First-principles data

Formula; Symmetry; Method; Result
monoclinic La3Ni4Cu2; C2/m; r2SCAN; "La 5d partial density of states at the Fermi level per eV per La atom 0.70; La 4f partial density of states at the Fermi level per eV per La atom 0.049; Ni 3d partial density of states at the Fermi level per eV per Ni atom 0.57; Cu 3d partial density of states at the Fermi level per eV per Cu atom 0.11"
monoclinic Sr2Zn2Ga3; C2/m; r2SCAN; "Sr 4d partial density of states at the Fermi level per eV per Sr atom 0.67; Zn 3d partial density of states at the Fermi level per eV per Zn atom 0.010; Ga 4s partial density of states at the Fermi level per eV per Ga atom 0.029; Ga 4p partial density of states at the Fermi level per eV per Ga atom 0.42"
hexagonal La10Ge3Te3; P-62m; r2SCAN; "La 5d partial density of states at the Fermi level per eV per La atom 0.87; La 4f partial density of states at the Fermi level per eV per La atom 0.082; Ge 4s partial density of states at the Fermi level per eV per Ge atom 0.006; Ge 4p partial density of states at the Fermi level per eV per Ge atom 0.14; Te 5s partial density of states at the Fermi level per eV per Te atom 0.007; Te 5p partial density of states at the Fermi level per eV per Te atom 0.057"
trigonal NiFeIrO6; P-31c; r2SCAN+U; "Ni 3d partial density of states at the Fermi level per eV per Ni atom 0.099; Fe 3d partial density of states at the Fermi level per eV per Fe atom 0.19; Ir 5d partial density of states at the Fermi level per eV per Ir atom 0.90; O 2p partial density of states at the Fermi level per eV per O atom 0.33"
tetragonal GdMg; P4/mmm; r2SCAN; "Gd 5d partial density of states at the Fermi level per eV per Gd atom 1.13; Gd 4f partial density of states at the Fermi level per eV per Gd atom 0.021"
orthorhombic BaAg3Ga2; Cmcm; r2SCAN; "Ba 5d partial density of states at the Fermi level per eV per Ba atom 0.87; Ag 4d partial density of states at the Fermi level per eV per Ag atom 0.064; Ga 4s partial density of states at the Fermi level per eV per Ga atom 0.062; Ga 4p partial density of states at the Fermi level per eV per Ga atom 0.52"
monoclinic CaY2ScS4; P2/m; r2SCAN; "Ca 3d partial density of states at the Fermi level per eV per Ca atom 0.24; Y 4d partial density of states at the Fermi level per eV per Y atom 0.75; Sc 3d partial density of states at the Fermi level per eV per Sc atom 1.08; S 3p partial density of states at the Fermi level per eV per S atom 0.063"
tetragonal Ti2Nb2Rh; I4/mmm; r2SCAN; "Ti 3d partial density of states at the Fermi level per eV per Ti atom 0.84; Nb 4d partial density of states at the Fermi level per eV per Nb atom 0.86; Rh 4d partial density of states at the Fermi level per eV per Rh atom 0.39"